{"formula": "rock-salt MgO", "case": "Mn_Mg center, neutral defect with 5 unpaired electrons, concentration 1 × 10²⁰ cm⁻³", "xc": "HSE06 (partly with r²SCAN force constants) + T-matrix and Boltzmann transport", "remark": "the same calculation in r2SCAN missed its lab check; leaves out scattering by the defect's spin or reorientation", "suppression of the phonon thermal conductivity at 300 K [%]": 15, "Δ(1/κ) at 300 K [m K/kW]": 3.2}
{"formula": "HfZrO₄", "sg": "Pc, no. 7", "case": "Hᵢ center, polar orthorhombic phase, Hf and Zr in alternate (001) planes, charge 0, spin 1/2, about C1 symmetry, nucleus: Zr with 7 O at 2.10 to 2.29 Å and 1 H at 2.56 Å, with the most spin", "xc": "DD-PBE0 on HSE06 geometries", "remark": "hardly checked against measurements for such a metal; this charge is never the stable one; much of the isotropic part may be the PAW potential's error; the isotropic part is numerically unsure by about 3 MHz; the orbital term is left out, and may be large; the isotropic part lacks core polarization", "isotropic component of the ⁹¹Zr hyperfine tensor [MHz]": 46.3}
{"formula": "the reaction CH4* → CH3* + H* on Mo(321) precovered with 5.4 C per nm²", "case": "1.11 nm² cell", "xc": "RPBE//rev-vdW-DF2", "remark": "the layer has a lower arrangement that the search missed; the surface itself rearranges; counts from the reactant's rearranged layer; it binds differently on the clean surface", "transition-state destabilization relative to the clean surface, both energies referenced to the gas (positive = less stable) [eV]": -0.41}
{"formula": "amorphous Ga-Zn oxide (Ga:Zn = 1:5)", "case": "Zn atom (bonded to 3 O and 1 H; to 4 O without the defect; 1.90 Å from the defect) at an O vacancy holding one H (charge +1; as H on metal; the missing O was bonded to 4 Zn; nearest metals Zn at 1.8 Å, Zn at 1.9 Å, Zn at 1.9 Å, Zn at 2.7 Å and Ga at 3.8 Å)", "xc": "HSE06 on r²SCAN geometries", "remark": "such values missed their lab check; a learned potential made the glass", "⁶⁷Zn quadrupolar coupling constant C_Q [MHz]": -23.9}
{"formula": "the reaction Ru(C2H5)(Cp)* → Ru(C2H5)* + (Cp)* on Ru(10-11)", "xc": "r²SCAN+rVV10//rev-vdW-DF2", "remark": "this method puts whole depositions too far uphill", "reaction energy for separately adsorbed reactants and products [eV]": -0.73}
{"formula": "isolated neutral C–Br atom pair", "case": "lowest-energy state found, separate α and β spatial orbitals", "xc": "scalar-relativistic r²SCAN", "expectation value of S² at a separation of 0.125 Å": 3.75, "expectation value of S² at a separation of 0.15 Å": 3.75, "expectation value of S² at a separation of 0.2 Å": 3.76, "expectation value of S² at a separation of 0.25 Å": 3.76, "expectation value of S² at a separation of 0.3 Å": 3.76, "expectation value of S² at a separation of 0.35 Å": 3.75}
{"formula": "low-density non-crystalline InGaZnO₄ (mass density 4.75 g/cm³)", "case": "O atom (bonded to 3 Ga at 1.85 to 1.91 Å), defect-free quenched configuration #5", "xc": "r²SCAN with semicore states", "remark": "such values missed their lab check; a learned potential made the glass", "oxygen-17 quadrupolar coupling C_Q [MHz]": 2.53}
{"formula": "clean TiN (100) facet", "case": "reaction TiCl4 → TiCl3* + Cl*, 1.16 nm² periodic slab model", "xc": "rev-vdW-DF2//r²SCAN+rVV10", "remark": "not checked against measurements; the path was followed in a higher electronic state", "reaction energy from the separated reactants to the adsorbed products [eV]": -2.76}